| formula | system | theory | remark | log10 of an upper bound on the high-pressure rate constant in s⁻¹ (200 °C) | log10 of an upper bound on the high-pressure rate constant in s⁻¹ (300 °C) | log10 of an upper bound on the high-pressure rate constant in s⁻¹ (400 °C) |
|---|---|---|---|---|---|---|
| gas-phase reaction TiCl(OH)3 → TiCl(OH)2 + OH | - | a collision-limit estimate on r²SCAN-D4//PBE0-D3(BJ) | not checked against measurements | -31.2 | -22.6 | -16.5 |
| gas-phase reaction GeH3I → GeH3 + I | - | a collision-limit estimate on ωB97M-V//PBE0-D3(BJ) | not checked against measurements | -12.7 | -7.7 | -4.1 |
| gas-phase reaction Ta(NtBu)Cl3 → Ta(NtBu)Cl2 + Cl | - | a collision-limit estimate on ωB97M(2)//PBE0-D3(BJ) | not checked against measurements | -34.4 | -25.2 | -18.8 |
| gas-phase reaction SiHMe(OEt)2 → SiHMe(OEt) + OEt | - | a collision-limit estimate on PBE0-D3(BJ) | not checked against measurements | -31.0 | -22.0 | -15.7 |
| the gas-phase reaction Cr(C2Me2)(CO)5 → Cr(CO)5 + butyne | C2Me2: 2-butyne, butyne: 2-butyne | a collision-limit estimate on CCSD(T)//PBE0-D3(BJ) | not checked against measurements; the program warned about an electronic state | 6.5 | 8.6 | 10.0 |
| the gas-phase reaction SeH(CF3) → SeH + CF3 | - | a collision-limit estimate on CCSD(T)//PBE0-D3(BJ) | not checked against measurements | -12.0 | -6.9 | -3.3 |
| gas-phase reaction ZrCl2(OiPr)2 → ZrCl(OiPr)2 + Cl | - | a collision-limit estimate on r²SCAN-D4//PBE0-D3(BJ) | not checked against measurements | -37.9 | -28.3 | -21.5 |
| gas-phase reaction BHF2 → BF2 + H | - | a collision-limit estimate on ωB97M-V//PBE0-D3(BJ) | not checked against measurements | -33.8 | -25.0 | -18.8 |
| the gas-phase reaction CoCp(CO)(N2) → CoCp(CO) + N2 | - | a collision-limit estimate on ωB97M-V//PBE0-D3(BJ) | not checked against measurements; unsure, as CCSD(T) disagrees; a ground state's spin is unsure; at the collision or kT/h limit | 13.0 | 13.1 | 13.1 |
| the gas-phase reaction PBr3 → PBr2 + Br | - | a collision-limit estimate on r²SCAN-D4//PBE0-D3(BJ) | not checked against measurements | -10.5 | -5.7 | -2.4 |
| gas-phase reaction GeMe3(SH) → GeMe3 + SH | - | a collision-limit estimate on r²SCAN-D4//PBE0-D3(BJ) | not checked against measurements | -19.9 | -13.4 | -8.9 |
| gas-phase reaction GeCl2(SMe2) → GeCl2 + Me2S | - | a collision-limit estimate on CCSD(T)//PBE0-D3(BJ) | not checked against measurements | 9.6 | 11.1 | 12.0 |
| gas-phase reaction Pt(dmp)2 → Pt(dmp) + dmp | dmp: 3-dimethylaminopropyl | a collision-limit estimate on ωB97M(2)//PBE0-D3(BJ) | not checked against measurements | -26.3 | -17.7 | -11.6 |
| the gas-phase reaction TeEt2 → TeEt + Et | - | a collision-limit estimate on ωB97M(2)//PBE0-D3(BJ) | not checked against measurements | -4.6 | -0.3 | 2.7 |
| gas-phase reaction Pt(CO)3(PH3) → Pt(CO)2(PH3) + CO | - | a collision-limit estimate on CCSD(T)//PBE0-D3(BJ) | not checked against measurements; at the collision or kT/h limit | 13.0 | 13.1 | 13.1 |
| the gas-phase reaction Cu(acac)(C2Me2) → Cu(acac) + butyne | C2Me2: 2-butyne, acac: acetylacetonato, butyne: 2-butyne | a collision-limit estimate on r²SCAN-D4//PBE0-D3(BJ) | not checked against measurements | -3.0 | 0.8 | 3.4 |